Calculated properties

## NbSi2 in P6222, dissolved Co, rich limits set by the pure elements or spontaneous vacancies, ignoring other compounds
optB86b-vdW on r²SCAN geometries results
remark: the same calculation in r2SCAN missed its lab check; this route is in doubt
equilibrium activation energy of diffusion by Nb vacancies, from its most stable site (Nb-rich): 9.37 eV
equilibrium activation energy of diffusion by Nb vacancies, from its most stable site (Si-rich): 6.31 eV

## niobium carbide NbC in Fm-3m, No. 225, solute La atoms, rich limits set by the pure elements or spontaneous vacancies, ignoring other compounds
r2SCAN results
remark: this method missed its lab check; may not be converged with the cell's size; this route is in doubt
equilibrium activation energy of diffusion by Nb vacancies, from its most stable site (Nb-rich): 6.89 eV
equilibrium activation energy of diffusion by Nb vacancies, from its most stable site (C-rich): 6.82 eV